| crystal | case | theory | remark | formation energy of the added N (relative to N2 at 0 K, uncorrected) [eV] |
|---|---|---|---|---|
| (0001)-oriented wurtzite Al0.67Sc0.33N between short-circuited titanium-terminated TiN(111) electrodes | 8 cation planes thick, ordered alloy with zigzag chains of the rarer cation, rock-salt TiN strained to fit the film, abrupt single-domain model, polarized from bottom to top, with one added N atom in the bottom electrode, one per 55 Å², neutral cell | RPBE on r²SCAN+rVV10 geometries | not checked against measurements; the electrode is strained by up to 5.6%; an electrode reconstructed; the added atom left the layer that it was put in | 5.35 |